Computed values

Within r²SCAN+rVV10 with HSE06 band edges, Pm-3m YMg(100) on P-4m2 InGaP2(100) [zincblende (110)] (remark: this method failed a lab check: a barrier's change between two metals on one substrate) is found to have an electron barrier height of 0.879 eV and a hole barrier height of 0.901 eV.
a film of cubic Co₂MnSi(110) on cubic magnesium aluminate (110) was studied in r²SCAN+rVV10 with HSE06 band edges (remark: this method failed a lab check: a barrier's change between two metals on one substrate), where its electron barrier height equals 3.07 eV and its hole barrier height equals 4.20 eV.
Ni(111) on Sb2O3(100) (valentinite structure) was studied in r²SCAN+rVV10 with HSE06 band edges, where its electron barrier height equals 1.33 eV.
Fm-3m Pt(110) on Pm-3m Ca3PN(110) was studied in r²SCAN+rVV10 with HSE06 band edges (remark: this method failed a lab check: a barrier's change between two metals on one substrate), where its electron barrier height equals 1.46 eV and its hole barrier height equals 0.162 eV.
I41/amd Mo2N(001) on P-4m2 HgCdTe2(001) [zincblende (100)] was studied in r²SCAN+rVV10 with HSE06 band edges (remark: this method failed a lab check: a barrier's change between two metals on one substrate), where its electron barrier height equals -0.337 eV and its hole barrier height equals 0.770 eV.
a film of monoclinic molybdenum dioxide (010) on tetragonal calcium hydride iodide (001) was studied in r²SCAN+rVV10 with HSE06 band edges (remark: this method failed a lab check: a barrier's change between two metals on one substrate), where its electron barrier height equals 3.41 eV and its hole barrier height equals 0.500 eV.
Within r²SCAN+rVV10 with HSE06 band edges, C2/m TaSb2(001) on Fm-3m Rb2O(100), fit 2 (remark: this method failed a lab check: a barrier's change between two metals on one substrate) is found to have an electron barrier height of 2.10 eV and a hole barrier height of 0.642 eV.
Within r²SCAN+rVV10 with HSE06 band edges, a film of cubic dirhodium phosphide (111) on orthorhombic SrGa₂Te₄(110), lattice match 2 (remark: this method failed a lab check: a barrier's change between two metals on one substrate) is found to have an electron barrier height of 0.137 eV and a hole barrier height of 0.710 eV.
Within r²SCAN+rVV10 with HSE06 band edges, niobium(110) on tetragonal zirconia-structured hafnium oxide (101) is found to have an electron barrier height of 1.88 eV.
palladium(001) on ZrO2-terminated barium zirconate (001) was studied in r²SCAN+rVV10 with HSE06 band edges, where its electron barrier height equals 2.32 eV.
a film of tetragonal titanium hydride (101) on tetragonal zinc germanium phosphide (101) was studied in r²SCAN+rVV10 with HSE06 band edges (remark: this method failed a lab check: a barrier's change between two metals on one substrate), where its electron barrier height equals 1.19 eV and its hole barrier height equals 0.674 eV.
a film of tetragonal NbIr(110) on hexagonal zinc sulfide (101̄0) [4H polytype] was studied in r²SCAN+rVV10 with HSE06 band edges (remark: this method failed a lab check: a barrier's change between two metals on one substrate), where its electron barrier height equals 1.41 eV and its hole barrier height equals 2.03 eV.
Within r²SCAN+rVV10 with HSE06 band edges, lead(001) on lanthanum oxybromide (001) is found to have an electron barrier height of 1.26 eV.
Within r²SCAN+rVV10 with HSE06 band edges, a film of cubic titanium nitride (100) on rhombohedral RbLuS₂(101̄4) (remark: this method failed a lab check: a barrier's change between two metals on one substrate) is found to have an electron barrier height of 0.615 eV and a hole barrier height of 2.62 eV.
Within r²SCAN+rVV10 with HSE06 band edges, Pnnm PtGe2(010) on F-43m GaP(110) (remark: this method failed a lab check: a barrier's change between two metals on one substrate) is found to have an electron barrier height of 1.48 eV and a hole barrier height of 0.731 eV.
Pm-3m ScPt(110) on Pn-3m SiC2N4(110) was studied in r²SCAN+rVV10 with HSE06 band edges (remark: this method failed a lab check: a barrier's change between two metals on one substrate), where its electron barrier height equals 2.95 eV and its hole barrier height equals 2.61 eV.
the niobium/Ga₂AsP(001) contact was studied in r²SCAN with HSE06 band edges (remark: this method failed a lab check: a barrier's change between two contacts on one III–V crystal; this method failed a lab check: a barrier's change between two nitrides or other such compounds on Si or Ge), where its electron barrier height equals 1.07 eV and its hole barrier height equals 0.738 eV.
Within r²SCAN+rVV10 with HSE06 band edges, P63/mmc Co(10-10) on P4/nmm LaOF(101) (remark: this method failed a lab check: a barrier's change between two metals on one substrate) is found to have an electron barrier height of 3.11 eV and a hole barrier height of 3.28 eV.
a film of orthorhombic Pd₃Te₂(010) on cubic cadmium telluride (110) was studied in r²SCAN+rVV10 with HSE06 band edges (remark: this method failed a lab check: a barrier's change between two metals on one substrate), where its electron barrier height equals 0.451 eV and its hole barrier height equals 0.840 eV.
Within r²SCAN+rVV10 with HSE06 band edges, titanium disulfide/single-layer WSSe (S side down) (remark: this method failed a lab check: a barrier's change between two contacts, against spectra) is found to have an electron barrier height of 1.71 eV and a hole barrier height of 0.219 eV.
Pnma IrSi(101) on F-43m InAs(110) was studied in r²SCAN+rVV10 with HSE06 band edges (remark: this method failed a lab check: a barrier's change between two metals on one substrate), where its electron barrier height equals -0.545 eV and its hole barrier height equals 0.836 eV.
Within r²SCAN+rVV10 with HSE06 band edges, iron(110)/single-layer indium monoselenide (remark: the sheet didn't stay whole; this method failed a lab check: a barrier's change between two contacts, against spectra) is found to have an electron barrier height of 0.632 eV and a hole barrier height of 1.78 eV.
a film of hexagonal strontium(101̄0) on orthorhombic Sr₃SiO(010) was studied in r²SCAN+rVV10 with HSE06 band edges (remark: this method failed a lab check: a barrier's change between two metals on one substrate), where its electron barrier height equals 0.411 eV and its hole barrier height equals 0.272 eV.
Within r²SCAN+rVV10 with HSE06 band edges, a film of orthorhombic titanium digermanide (010) on hexagonal molybdenum disulfide (0001) (remark: this method failed a lab check: a barrier's change between two metals on one substrate) is found to have an electron barrier height of 0.420 eV and a hole barrier height of 1.03 eV.